DFT results

Q: What does r²SCAN give for clinoenstatite (MgSiO3) (P21/c)?
A: The average QTAIM charge of Mg is 1.77 e, the average QTAIM charge of Si is 3.32 e and the average QTAIM charge of O is -1.70 e.

Task: estimate the r²SCAN result for Ti3Zn5 (Cmmm).
Answer: average QTAIM charge of Ti 1.04 e and average QTAIM charge of Zn -0.62 e

Q: What does r²SCAN give for Ho5Mg24 (I-43m)?
A: The average QTAIM charge of Ho is 0.84 e.

Q: What does r2SCAN+rVV10 give for NaTl2InCl6 (I4/m)?
A: The average QTAIM charge of Na is 0.88 e, the average QTAIM charge of Tl is 0.79 e, the average QTAIM charge of In is 1.77 e and the average QTAIM charge of Cl is -0.71 e.

Task: estimate the r²SCAN result for Sc2VRu5Si2 (P4/mbm).
Answer: average QTAIM charge of Sc 1.63 e, average QTAIM charge of V 1.11 e, average QTAIM charge of Ru -1.13 e and average QTAIM charge of Si 0.64 e

Task: estimate the r²SCAN result for EuNi2 (Fd-3m).
Answer: average QTAIM charge of Eu 1.08 e and average QTAIM charge of Ni -0.54 e

Q: What does r²SCAN give for BaRhAl6 (P4/mmm)?
A: The average QTAIM charge of Ba is 1.07 e, the average QTAIM charge of Rh is -3.66 e and the average QTAIM charge of Al is 0.43 e.

Task: estimate the r2SCAN+rVV10 result for In2Bi (Cmcm).
Answer: average QTAIM charge of In 0.15 e and average QTAIM charge of Bi -0.30 e